First-principles data

rev-vdW-DF2 with HSE06 band edges run on InP, iron at an interstitial site (Feᵢ), chemical potentials referenced to the elemental phases (remark: a lower state may be missing; not checked against measurements) finished: formation energy (E_F = E_g/2) = 2.08 eV, stable charge state q at midgap E_F = 1 e
r2SCAN with HSE06 band edges run on cubic diamond (C), substitutional nickel (NiC), chemical potentials referenced to the elemental phases (remark: not checked against measurements) finished: formation energy (E_F = E_g/2) = 7.76 eV, stable charge state q at midgap E_F = 0.00 e